| compound | space group | system | functional | remark | room-temperature resistivity [μΩ cm] | measured |
|---|---|---|---|---|---|---|
| YNiAg | Cmcm | on the lattice of YPtAg | DFT (PBEsol) | - | 22 | - |
| PdB3 | P-6m2 | - | DFT (PBEsol) | - | 17 | - |
| W2Nb3C5 | P-6m2 | - | r2SCAN meta-GGA | - | 44 | - |
| LaPt4Zn2 | I4/mmm | - | r2SCAN meta-GGA | - | 30 | - |
| HfTiNbCu | P4mm | - | DFT (PBEsol) | - | 37 | - |
| YSc3Pd4 | P4/mmm | - | DFT (PBEsol) | - | 15 | - |
| Zr3CN | R32 | - | r2SCAN meta-GGA | doubtful | 126 | - |
| PtCu | P4/nmm | - | r2SCAN meta-GGA | - | 5 | - |
| IrPdO2 | R-3m | - | DFT (PBEsol) | - | 21 | - |
| Ta2NbCN2 | Pm | - | r2SCAN meta-GGA | - | 27 | - |
| Hf3ZrV2N6 | P-6m2 | - | DFT (PBEsol) | - | 76 | - |
| Cu (copper) | - | - | DFT (PBEsol) | - | 2 | resistivity 1.673 μΩ cm (293 K) |
| PtRh3 | Pm-3m | - | r2SCAN meta-GGA | - | 6 | - |
| TaNbCo6 | Fm-3m | +3% biaxial strain in the (110) plane, other dimensions held | DFT (PBEsol) | - | 15 | - |
| Cd2AuZn3 | R-3m | - | DFT (PBEsol) | - | 19 | - |
| infinite-layer SrCuO2 | P4/mmm | +3.6% uniaxial strain along [110], other dimensions held | DFT (PBEsol) | - | 15 | - |
| rock-salt NbC | Fm-3m | -1% biaxial strain in the (110) plane | r2SCAN meta-GGA | doubtful | 22 | unstrained NbC (Fm-3m): resistivity 51.1 μΩ cm (298 K) |
| Ir3Au | Cmmm | on the lattice of Pt3Au | DFT (PBEsol) | - | 23 | - |
| RhAl7 | P4/mmm | - | DFT (PBEsol) | - | 8 | - |
| InGaTe2 | R-3m | - | DFT (PBEsol) | - | 19 | - |
| ScPdSn | F-43m | on the lattice of ScNiSn | r2SCAN meta-GGA | - | 25 | - |
| WV2C3 | Cm | - | r2SCAN meta-GGA | doubtful | 92 | - |
| Ti2CSi | Imm2 | - | r2SCAN meta-GGA | doubtful: the cells may differ in a second way, such as a distortion that only some of them made, so their differences needn't come from the stated change | 91 | - |
| Ta2AuAl | I4/mmm | - | r2SCAN meta-GGA | - | 14 | - |
| PtAl5 | I4/mcm | - | DFT (PBEsol) | - | 16 | - |
| Ti3Mo5 | Fmmm | - | DFT (PBEsol) | - | 16 | - |
| Sc6Sn2C | P-3m1 | - | DFT (PBEsol) | - | 76 | - |
| TiCoAl | I4mm | -1.5% uniaxial strain along [001] | DFT (PBEsol) | - | 43 | - |
| Sr2P | I41/amd | - | DFT (PBEsol) | doubtful | 206 | - |
| Pt7Ga | Fm-3m | - | DFT (PBEsol) | - | 20 | - |
| NbCuB | P-62m | - | DFT (PBEsol) | - | 92 | - |
| V7Ru | Im-3m | - | DFT (PBEsol) | - | 28 | - |